Task: estimate the r2SCAN+rVV10 result for a neutral Mg-on-Ta antisite defect in rhombohedral Mg₄Ta₃MnN₈ in R3̄m (32 atoms/cell).
Answer: DOS near E_F (about ±0.4 eV) 0.180 states/eV per atom, spin polarization P close to the Fermi level 40.09 %, total spin moment per cell 7.761 Bohr magnetons and maximum site-projected spin moment 3.907 Bohr magnetons

Task: estimate the HSE06 result for a Re atom occupying a W lattice site in tetragonal Ta₃W₂ in I4/mmm (1 out of 10).
Answer: DOS near E_F (about ±0.4 eV) 0.716 states/eV per atom